Calculations on PdTe5 [P2/m] with r2SCAN+rVV10 yield a formation enthalpy of -0.14 eV atom⁻¹. Calculations on a substitutional As impurity at the Te site (AsTe) in sphalerite-type CdTe (in the growth limit that most favours this defect) with r2SCAN+rVV10 with HSE06 band edges (remark: further charges may be stable) yield a defect formation energy ΔHD,q (q = +1, EF = EV) of 1.26 eV and a defect formation energy ΔHD,q (q = -1, EF = EV) of 1.24 eV. With r2SCAN with HSE06 band edges, we obtain for an interstitial H atom (H_{i}) in M-YTaO4 [#15] (in the growth limit that most favours this defect) a formation energy ΔEf with the Fermi level at the center of the bandgap of 0.88 eV. Calculations on the β-ZrSi (010) surface [#63] (Zr termination above Si) with r2SCAN yield a surface energy per unit area of 2.13 J/m2.